hydrogen abstraction from H<sub>2</sub>O* by acac*, yielding OH* and Hacac*, on Ru(10-11), Hacac: acetylacetone (enol), acac: acetylacetonate / r2SCAN+rVV10//rev-vdW-DF2 (remark: not checked against measurements) / reaction energy with each species adsorbed separately 0.05 eV
H<sub>2</sub>O* + I* → HI* + OH* on Mo(321) / r2SCAN+rVV10//rev-vdW-DF2 (remark: not checked against measurements) / reaction energy with each species adsorbed separately 0.84 eV
amorphous SiO<sub>2</sub> film surface with an areal OH density of 4.1/nm², reaction [C8H10O2Si]H* + RuO4 → [C8H10O2Si]ORuO2(OH)* at a full inhibitor layer of trimethoxy(phenyl)silane (bound by SiPh(OMe)3 + H* → SiC8H11O2* + CH4O; 2.1 per nm²), less one molecule per cell,, A = 1.45 nm² per cell / optB88-vdW//r2SCAN+rVV10 (remark: not checked against measurements; one patch of a glass that a learned potential made; the reference layer relaxed to a lower form; the slab has a lower form) / reaction energy with the products still adsorbed, referenced to the separated reactants -1.42 eV